DFT results

NiCu<sub>3</sub> (space group R-3m) | GGA-PBEsol | E<sub>f</sub> 0.00 eV per atom
CaSnF<sub>4</sub> (space group P4/nmm) | DFT-LDA (remark: doubtful: it includes the strain energy of another functional's geometry) | E<sub>f</sub> -3.22 eV per atom
InGaTe<sub>3</sub> (space group P6<sub>3</sub>/mmc) | GGA-PBE (remark: doubtful: it includes the strain energy of another functional's geometry) | E<sub>f</sub> -0.09 eV per atom
TiCrN<sub>2</sub> (space group P4/mmm) | MACE-MPA-0 (machine-learned potential) | E<sub>f</sub> -1.08 eV per atom
KEuPt<sub>2</sub>As<sub>2</sub> (space group P-3m1) | GGA-PBEsol | E<sub>f</sub> -0.75 eV per atom
Ga4Te2SeS (space group P3m1) | PBEsol+D3 (remark: doubtful: it includes the strain energy of another functional's geometry) | E<sub>f</sub> -0.43 eV per atom
delafossite copper tantalum nitride | MACE-MPA-0 (machine-learned potential) | E<sub>f</sub> -0.61 eV per atom
BaSrIrO<sub>4</sub> (space group I4mm) | GGA-PBE (remark: doubtful: it includes the strain energy of another functional's geometry) | E<sub>f</sub> -1.90 eV per atom
Ga<sub>5</sub>AlN<sub>2</sub>P<sub>4</sub> (space group Cm) | PBE+D4 (remark: doubtful: it includes the strain energy of another functional's geometry) | E<sub>f</sub> -0.38 eV per atom
MoCrAs<sub>4</sub> (space group P2) | PET-OMat-S (machine-learned potential) | E<sub>f</sub> -0.05 eV per atom
CsSrGa<sub>4</sub>H<sub>4</sub> (space group P2/m) | PET-OMat-S (machine-learned potential) | E<sub>f</sub> -0.24 eV per atom
NaLiV<sub>4</sub>O<sub>8</sub> (space group P-1) | PBE+U | E<sub>f</sub> -2.45 eV per atom
Mn<sub>6</sub>AlGaC<sub>2</sub> (space group P4/mmm) | SevenNet-0 (machine-learned potential) | E<sub>f</sub> -0.20 eV per atom
SiGe (space group Imm2) | GGA-PBE | E<sub>f</sub> 0.02 eV per atom
YScP<sub>2</sub> (space group P4/mmm) | GGA-PBEsol | E<sub>f</sub> -1.56 eV per atom
LiCd (space group Pm-3m) | revPBE | E<sub>f</sub> -0.26 eV per atom
Ge<sub>2</sub>SbSe<sub>2</sub>I<sub>3</sub> (space group Cmcm) | r2SCAN+rVV10 (remark: doubtful: it includes the strain energy of another functional's geometry) | E<sub>f</sub> -0.35 eV per atom
SbCo<sub>2</sub>GaO<sub>6</sub> (space group R3) | PBE+U | E<sub>f</sub> -1.75 eV per atom
La<sub>2</sub>Co<sub>2</sub>O<sub>3</sub>Se<sub>2</sub> (space group I4/mmm), ferromagnetically ordered | DFT-LDA (remark: doubtful: it includes the strain energy of another functional's geometry) | E<sub>f</sub> -2.02 eV per atom
MnCoGa<sub>2</sub> (space group Fm-3m) | MACE-MPA-0 (machine-learned potential) | E<sub>f</sub> -0.18 eV per atom
NbZrN<sub>2</sub> (space group P-6m2) | GGA-PBEsol | E<sub>f</sub> -1.61 eV per atom
AlSc2N3 (space group P-3m1) | PET-OMat-S (machine-learned potential) | E<sub>f</sub> -1.67 eV per atom
Cs<sub>2</sub>CuInI<sub>6</sub> (space group Fm-3m) | r2SCAN+SOC (remark: doubtful: it includes the strain energy of another functional's geometry) | E<sub>f</sub> -1.12 eV per atom
InAlPAs (space group Pm) | DFT-LDA | E<sub>f</sub> -0.35 eV per atom